| crystal | space group | system | method | surface energy [J/m²] |
|---|---|---|---|---|
| TiCr2CN2 | P-3m1, No. 164 | (11-22)-oriented surface | r2SCAN | 2.5 |